Simulation summary

Ir [Fm-3m], free-standing 1 nm diameter [100] nanowire, 21 atoms per repeat, 300 K, current along the wire / r2SCAN (remark: not checked against measurements) / ballistic conductance G with a rigid -0.2 eV shift of the Fermi level 12.4 G₀ / ballistic conductance G with a rigid -0.1 eV shift of the Fermi level 12.3 G₀ / ballistic conductance G with a rigid +0.1 eV shift of the Fermi level 7.30 G₀ / ballistic conductance G with a rigid +0.2 eV shift of the Fermi level 7.74 G₀
Pt (platinum) [No. 225], unsupported Ø 0.46 nm nanowire with [110] axial orientation, made, periodic cell of 3 atoms, current parallel to the wire, at 300 K / PBEsol (remark: not checked against measurements; functionals differ widely on its moments; its moments gain little, and may vanish with more k-points) / ballistic conductance Gb 5.43 G₀ / area-normalized ballistic conductance 2.58 ×10¹⁵ S/m² / ballistic G/A as a fraction of the bulk value 1.21 / fraction of bulk conductivity at the same constant scattering time 1.13 / G↑/(G↑ + G↓) in the ballistic limit (↑ = majority spin) 50 %
Cu (copper) [No. 225], unsupported Ø 0.57 nm nanowire with [111] axial orientation, made, periodic cell of 14 atoms, current parallel to the wire, at 300 K / RPBE on rescaled r2SCAN geometries (remark: not checked against measurements; very sensitive to the Fermi level) / ballistic conductance G with a rigid -0.2 eV shift of the Fermi level 3.63 G₀ / ballistic conductance G with a rigid -0.1 eV shift of the Fermi level 3.18 G₀ / ballistic conductance G with a rigid +0.1 eV shift of the Fermi level 2.07 G₀ / ballistic conductance G with a rigid +0.2 eV shift of the Fermi level 3.37 G₀